Formula  System  Functional  Remark  Result
gas-phase reaction AlI3 + HF → AlFI2 + HI  -  transition-state theory on ωB97M-V//PBE0-D3(BJ)  not checked against measurements; the reactants first form a complex; the barrier from the reactants' complex may be much higher  log10 of the pseudo-first-order rate coefficient (s⁻¹) at 200 °C under 100 Pa of the co-reactant 6.2; log10 of the pseudo-first-order rate coefficient (s⁻¹) at 300 °C under 100 Pa of the co-reactant 5.6; log10 of the pseudo-first-order rate coefficient (s⁻¹) at 400 °C under 100 Pa of the co-reactant 5.3
gas-phase reaction SbMe3 + H2O → SbMe2(OH) + CH4  -  transition-state theory on r²SCAN-D4//PBE0-D3(BJ)  not checked against measurements; the barrier from the reactants' complex may be much higher  log10 of the pseudo-first-order rate coefficient (s⁻¹) at 200 °C under 100 Pa of the co-reactant -14.6; log10 of the pseudo-first-order rate coefficient (s⁻¹) at 300 °C under 100 Pa of the co-reactant -11.5; log10 of the pseudo-first-order rate coefficient (s⁻¹) at 400 °C under 100 Pa of the co-reactant -9.4
gas-phase reaction Pt(MeCp)Me3 + H2 → Pt(MeCp)HMe2 + CH4  -  transition-state theory on CCSD(T)//PBE0-D3(BJ)  not checked against measurements; oxidative addition wasn't searched  log10 of the pseudo-first-order rate coefficient (s⁻¹) at 200 °C under 100 Pa of the co-reactant -16.7; log10 of the pseudo-first-order rate coefficient (s⁻¹) at 300 °C under 100 Pa of the co-reactant -13.1; log10 of the pseudo-first-order rate coefficient (s⁻¹) at 400 °C under 100 Pa of the co-reactant -10.6
gas-phase reaction AsMe3 + HF → AsMe2F + CH4  -  transition-state theory on PBE0-D3(BJ)  not checked against measurements; the barrier from the reactants' complex may be much higher  log10 of the pseudo-first-order rate coefficient (s⁻¹) at 200 °C under 100 Pa of the co-reactant -17.8; log10 of the pseudo-first-order rate coefficient (s⁻¹) at 300 °C under 100 Pa of the co-reactant -14.1; log10 of the pseudo-first-order rate coefficient (s⁻¹) at 400 °C under 100 Pa of the co-reactant -11.5
gas-phase reaction Rh(iPr-amd)(C2H4)2 + H2 → RhH(C2H4)2 + HiPr-amd  iPr-amd: N,N'-diisopropylacetamidinato  transition-state theory on ωB97M(2)//PBE0-D3(BJ)  not checked against measurements; the saddle lies below the separated products; oxidative addition wasn't searched  log10 of the pseudo-first-order rate coefficient (s⁻¹) at 200 °C under 100 Pa of the co-reactant -4.8; log10 of the pseudo-first-order rate coefficient (s⁻¹) at 300 °C under 100 Pa of the co-reactant -3.3; log10 of the pseudo-first-order rate coefficient (s⁻¹) at 400 °C under 100 Pa of the co-reactant -2.3
the gas-phase reaction SiH2Cl2 + HF → SiH2FCl + HCl  -  transition-state theory on CCSD(T)//PBE0-D3(BJ)  not checked against measurements; the barrier from the reactants' complex may be much higher  log10 of the pseudo-first-order rate coefficient (s⁻¹) at 200 °C under 100 Pa of the co-reactant -9.3; log10 of the pseudo-first-order rate coefficient (s⁻¹) at 300 °C under 100 Pa of the co-reactant -7.1; log10 of the pseudo-first-order rate coefficient (s⁻¹) at 400 °C under 100 Pa of the co-reactant -5.6
gas-phase reaction Sc(MeCp)3 + NH3 → Sc(MeCp)2(NH2) + MeCpH  -  transition-state theory on ωB97M(2)//PBE0-D3(BJ)  not checked against measurements; the barrier from the reactants' complex may be much higher  log10 of the pseudo-first-order rate coefficient (s⁻¹) at 200 °C under 100 Pa of the co-reactant -0.9; log10 of the pseudo-first-order rate coefficient (s⁻¹) at 300 °C under 100 Pa of the co-reactant -0.3; log10 of the pseudo-first-order rate coefficient (s⁻¹) at 400 °C under 100 Pa of the co-reactant 0.2
gas-phase reaction SiBr4 + H2O → SiBr3(OH) + HBr  -  transition-state theory on r²SCAN-D4//PBE0-D3(BJ)  not checked against measurements; the barrier from the reactants' complex may be much higher  log10 of the pseudo-first-order rate coefficient (s⁻¹) at 200 °C under 100 Pa of the co-reactant -4.8; log10 of the pseudo-first-order rate coefficient (s⁻¹) at 300 °C under 100 Pa of the co-reactant -3.5; log10 of the pseudo-first-order rate coefficient (s⁻¹) at 400 °C under 100 Pa of the co-reactant -2.5
gas-phase reaction Ir(allyl)(C2H4)2 + NH3 → Ir(NH2)(C2H4)2 + propene  -  transition-state theory on ωB97M(2)//PBE0-D3(BJ)  not checked against measurements; the saddle lies below the separated products; the barrier from the reactants' complex may be much higher  log10 of the pseudo-first-order rate coefficient (s⁻¹) at 200 °C under 100 Pa of the co-reactant -11.4; log10 of the pseudo-first-order rate coefficient (s⁻¹) at 300 °C under 100 Pa of the co-reactant -9.2; log10 of the pseudo-first-order rate coefficient (s⁻¹) at 400 °C under 100 Pa of the co-reactant -7.5
the gas-phase reaction GeBr4 + HF → GeFBr3 + HBr  -  transition-state theory on ωB97M-V//PBE0-D3(BJ)  not checked against measurements; the barrier from the reactants' complex may be much higher  log10 of the pseudo-first-order rate coefficient (s⁻¹) at 200 °C under 100 Pa of the co-reactant -9.7; log10 of the pseudo-first-order rate coefficient (s⁻¹) at 300 °C under 100 Pa of the co-reactant -7.4; log10 of the pseudo-first-order rate coefficient (s⁻¹) at 400 °C under 100 Pa of the co-reactant -5.8
gas-phase reaction InMe3 + H2O → InMe2(OH) + CH4  -  transition-state theory on CCSD(T)//PBE0-D3(BJ)  not checked against measurements; the barrier from the reactants' complex may be much higher  log10 of the pseudo-first-order rate coefficient (s⁻¹) at 200 °C under 100 Pa of the co-reactant -2.3; log10 of the pseudo-first-order rate coefficient (s⁻¹) at 300 °C under 100 Pa of the co-reactant -1.4; log10 of the pseudo-first-order rate coefficient (s⁻¹) at 400 °C under 100 Pa of the co-reactant -0.7
gas-phase reaction TiCp2Me2 + SiH4 → TiCp2HMe + SiH3Me  -  transition-state theory on r²SCAN-D4//PBE0-D3(BJ)  not checked against measurements  log10 of the pseudo-first-order rate coefficient (s⁻¹) at 200 °C under 100 Pa of the co-reactant -11.4; log10 of the pseudo-first-order rate coefficient (s⁻¹) at 300 °C under 100 Pa of the co-reactant -9.2; log10 of the pseudo-first-order rate coefficient (s⁻¹) at 400 °C under 100 Pa of the co-reactant -7.7
gas-phase reaction Zr(NEt2)4 + H2S → Zr(NEt2)3(SH) + HNEt2  -  transition-state theory on ωB97M-V//PBE0-D3(BJ)  not checked against measurements; the barrier from the reactants' complex may be much higher  log10 of the pseudo-first-order rate coefficient (s⁻¹) at 200 °C under 100 Pa of the co-reactant 0.5; log10 of the pseudo-first-order rate coefficient (s⁻¹) at 300 °C under 100 Pa of the co-reactant 0.6; log10 of the pseudo-first-order rate coefficient (s⁻¹) at 400 °C under 100 Pa of the co-reactant 0.7
gas-phase reaction ZrCp(NMe2)3 + HF → ZrCpF(NMe2)2 + HNMe2  -  transition-state theory on r²SCAN-D4//PBE0-D3(BJ)  not checked against measurements; the reactants first form a complex; the barrier from the reactants' complex may be much higher; at the collision or kT/h limit  log10 of the pseudo-first-order rate coefficient (s⁻¹) at 300 °C under 100 Pa of the co-reactant 6.9
the gas-phase reaction BiCl3 + H2O → BiCl2(OH) + HCl  -  transition-state theory on PBE0-D3(BJ)  not checked against measurements; the saddle lies below the separated products; the barrier from the reactants' complex may be much higher  log10 of the pseudo-first-order rate coefficient (s⁻¹) at 200 °C under 100 Pa of the co-reactant -0.9; log10 of the pseudo-first-order rate coefficient (s⁻¹) at 300 °C under 100 Pa of the co-reactant -0.2; log10 of the pseudo-first-order rate coefficient (s⁻¹) at 400 °C under 100 Pa of the co-reactant 0.2
gas-phase reaction Se(OEt)2 + NH3 → Se(NH2)(OEt) + EtOH  -  transition-state theory on r²SCAN-D4//PBE0-D3(BJ)  not checked against measurements; the barrier from the reactants' complex may be much higher  log10 of the pseudo-first-order rate coefficient (s⁻¹) at 200 °C under 100 Pa of the co-reactant -10.7; log10 of the pseudo-first-order rate coefficient (s⁻¹) at 300 °C under 100 Pa of the co-reactant -8.5; log10 of the pseudo-first-order rate coefficient (s⁻¹) at 400 °C under 100 Pa of the co-reactant -6.9
gas-phase reaction CoCl2 + H2 → CoHCl + HCl  -  transition-state theory on ωB97M(2)//PBE0-D3(BJ)  not checked against measurements; the saddle lies below the separated products; oxidative addition wasn't searched  log10 of the pseudo-first-order rate coefficient (s⁻¹) at 200 °C under 100 Pa of the co-reactant -9.5; log10 of the pseudo-first-order rate coefficient (s⁻¹) at 300 °C under 100 Pa of the co-reactant -6.9; log10 of the pseudo-first-order rate coefficient (s⁻¹) at 400 °C under 100 Pa of the co-reactant -5.0
the gas-phase reaction Ir(iPr-amd)(chd) + H2 → IrH(chd) + HiPr-amd  chd: 1,3-cyclohexadiene, iPr-amd: N,N'-diisopropylacetamidinato  transition-state theory on r²SCAN-D4//PBE0-D3(BJ)  not checked against measurements; the saddle lies below the separated products; oxidative addition wasn't searched  log10 of the pseudo-first-order rate coefficient (s⁻¹) at 200 °C under 100 Pa of the co-reactant -5.6; log10 of the pseudo-first-order rate coefficient (s⁻¹) at 300 °C under 100 Pa of the co-reactant -2.7; log10 of the pseudo-first-order rate coefficient (s⁻¹) at 400 °C under 100 Pa of the co-reactant -0.6
gas-phase reaction Mo(NtBu)2(Me-amd)2 + NH3 → Mo(NtBu)2(NH2)(Me-amd) + HMe-amd  Me-amd: N,N'-dimethylacetamidinato  transition-state theory on ωB97M-V  not checked against measurements; the saddle lies below the separated products; the barrier from the reactants' complex may be much higher  log10 of the pseudo-first-order rate coefficient (s⁻¹) at 200 °C under 100 Pa of the co-reactant -2.3; log10 of the pseudo-first-order rate coefficient (s⁻¹) at 300 °C under 100 Pa of the co-reactant -1.7; log10 of the pseudo-first-order rate coefficient (s⁻¹) at 400 °C under 100 Pa of the co-reactant -1.2
the gas-phase reaction In(OEt)3 + H2O → In(OH)(OEt)2 + EtOH  -  transition-state theory on ωB97M-V//PBE0-D3(BJ)  not checked against measurements; the saddle lies below the separated products; the reactants first form a complex; the barrier from the reactants' complex may be much higher  log10 of the pseudo-first-order rate coefficient (s⁻¹) at 300 °C under 100 Pa of the co-reactant 6.7; log10 of the pseudo-first-order rate coefficient (s⁻¹) at 400 °C under 100 Pa of the co-reactant 6.1
gas-phase reaction Zn(OEt)2 + H2S → Zn(OEt)(SH) + EtOH  -  transition-state theory on ωB97M(2)//PBE0-D3(BJ)  not checked against measurements; the reactants first form a complex; the barrier from the reactants' complex may be much higher  log10 of the pseudo-first-order rate coefficient (s⁻¹) at 200 °C under 100 Pa of the co-reactant 3.7; log10 of the pseudo-first-order rate coefficient (s⁻¹) at 300 °C under 100 Pa of the co-reactant 3.4; log10 of the pseudo-first-order rate coefficient (s⁻¹) at 400 °C under 100 Pa of the co-reactant 3.3
gas-phase reaction SnMe4 + NH3 → SnMe3(NH2) + CH4  -  transition-state theory on r²SCAN-D4//PBE0-D3(BJ)  not checked against measurements; the barrier from the reactants' complex may be much higher  log10 of the pseudo-first-order rate coefficient (s⁻¹) at 200 °C under 100 Pa of the co-reactant -13.8; log10 of the pseudo-first-order rate coefficient (s⁻¹) at 300 °C under 100 Pa of the co-reactant -10.8; log10 of the pseudo-first-order rate coefficient (s⁻¹) at 400 °C under 100 Pa of the co-reactant -8.6
gas-phase reaction GaH3 + H2O → GaH2(OH) + H2  -  transition-state theory on CCSD(T)//PBE0-D3(BJ)  not checked against measurements; the barrier from the reactants' complex may be much higher  log10 of the pseudo-first-order rate coefficient (s⁻¹) at 200 °C under 100 Pa of the co-reactant -2.0; log10 of the pseudo-first-order rate coefficient (s⁻¹) at 300 °C under 100 Pa of the co-reactant -1.0; log10 of the pseudo-first-order rate coefficient (s⁻¹) at 400 °C under 100 Pa of the co-reactant -0.3
gas-phase reaction Ga(NMe2)3 + NH3 → Ga(NH2)(NMe2)2 + HNMe2  -  transition-state theory on PBE0-D3(BJ)  not checked against measurements; the saddle lies below the separated products; the barrier from the reactants' complex may be much higher  log10 of the pseudo-first-order rate coefficient (s⁻¹) at 200 °C under 100 Pa of the co-reactant 3.3; log10 of the pseudo-first-order rate coefficient (s⁻¹) at 300 °C under 100 Pa of the co-reactant 3.2; log10 of the pseudo-first-order rate coefficient (s⁻¹) at 400 °C under 100 Pa of the co-reactant 3.1
the gas-phase reaction Ti(OMe)4 + H2O → Ti(OH)(OMe)3 + MeOH  -  transition-state theory on PBE0-D3(BJ)  not checked against measurements; the saddle lies below the separated products; the barrier from the reactants' complex may be much higher  log10 of the pseudo-first-order rate coefficient (s⁻¹) at 200 °C under 100 Pa of the co-reactant 0.6; log10 of the pseudo-first-order rate coefficient (s⁻¹) at 300 °C under 100 Pa of the co-reactant 0.9; log10 of the pseudo-first-order rate coefficient (s⁻¹) at 400 °C under 100 Pa of the co-reactant 1.1
gas-phase reaction HfCl4 + NH3 → HfCl3(NH2) + HCl  -  transition-state theory on ωB97M(2)//PBE0-D3(BJ)  not checked against measurements; the saddle lies below the separated products; the barrier from the reactants' complex may be much higher  log10 of the pseudo-first-order rate coefficient (s⁻¹) at 200 °C under 100 Pa of the co-reactant -4.9; log10 of the pseudo-first-order rate coefficient (s⁻¹) at 300 °C under 100 Pa of the co-reactant -3.4; log10 of the pseudo-first-order rate coefficient (s⁻¹) at 400 °C under 100 Pa of the co-reactant -2.4
gas-phase reaction Nb(NMe2)5 + HF → NbF(NMe2)4 + HNMe2  -  transition-state theory on ωB97M(2)//PBE0-D3(BJ)  not checked against measurements; the reactants first form a complex; the barrier from the reactants' complex may be much higher  log10 of the pseudo-first-order rate coefficient (s⁻¹) at 300 °C under 100 Pa of the co-reactant 6.6; log10 of the pseudo-first-order rate coefficient (s⁻¹) at 400 °C under 100 Pa of the co-reactant 6.1
the gas-phase reaction PEt3 + HF → PEt2F + C2H6  -  transition-state theory on CCSD(T)//PBE0-D3(BJ)  not checked against measurements; the barrier from the reactants' complex may be much higher  log10 of the pseudo-first-order rate coefficient (s⁻¹) at 200 °C under 100 Pa of the co-reactant -25.6; log10 of the pseudo-first-order rate coefficient (s⁻¹) at 300 °C under 100 Pa of the co-reactant -20.6; log10 of the pseudo-first-order rate coefficient (s⁻¹) at 400 °C under 100 Pa of the co-reactant -17.0
gas-phase reaction RhCp(cod) + NH3 → Rh(NH2)(cod) + CpH  cod: 1,5-cyclooctadiene  transition-state theory on ωB97M(2)//PBE0-D3(BJ)  not checked against measurements; the saddle lies below the separated products; the barrier from the reactants' complex may be much higher  log10 of the pseudo-first-order rate coefficient (s⁻¹) at 200 °C under 100 Pa of the co-reactant -17.5; log10 of the pseudo-first-order rate coefficient (s⁻¹) at 300 °C under 100 Pa of the co-reactant -13.4; log10 of the pseudo-first-order rate coefficient (s⁻¹) at 400 °C under 100 Pa of the co-reactant -11.1
the gas-phase reaction IrCl(CO)2 + NH3 → Ir(NH2)(CO)2 + HCl  -  transition-state theory on r²SCAN-D4//PBE0-D3(BJ)  not checked against measurements; the saddle lies below the separated products; a lower saddle may have been missed; the barrier from the reactants' complex may be much higher  log10 of the pseudo-first-order rate coefficient (s⁻¹) at 200 °C under 100 Pa of the co-reactant -2.4; log10 of the pseudo-first-order rate coefficient (s⁻¹) at 300 °C under 100 Pa of the co-reactant -1.6; log10 of the pseudo-first-order rate coefficient (s⁻¹) at 400 °C under 100 Pa of the co-reactant -0.9
gas-phase reaction Mo(iPrCp)2H2 + NH3 → Mo(iPrCp)H2(NH2) + iPrCpH  -  transition-state theory on PBE0-D3(BJ)  not checked against measurements; the saddle lies below the separated products; the functionals disagree widely; the barrier from the reactants' complex may be much higher  log10 of the pseudo-first-order rate coefficient (s⁻¹) at 200 °C under 100 Pa of the co-reactant -19.3; log10 of the pseudo-first-order rate coefficient (s⁻¹) at 300 °C under 100 Pa of the co-reactant -15.6; log10 of the pseudo-first-order rate coefficient (s⁻¹) at 400 °C under 100 Pa of the co-reactant -13.0
the gas-phase reaction In(NEtMe)3 + NH3 → In(NH2)(NEtMe)2 + HNEtMe  -  transition-state theory on r²SCAN-D4//PBE0-D3(BJ)  not checked against measurements; the saddle lies below the separated products; the reactants first form a complex; the barrier from the reactants' complex may be much higher  log10 of the pseudo-first-order rate coefficient (s⁻¹) at 200 °C under 100 Pa of the co-reactant 6.2; log10 of the pseudo-first-order rate coefficient (s⁻¹) at 300 °C under 100 Pa of the co-reactant 5.5; log10 of the pseudo-first-order rate coefficient (s⁻¹) at 400 °C under 100 Pa of the co-reactant 5.0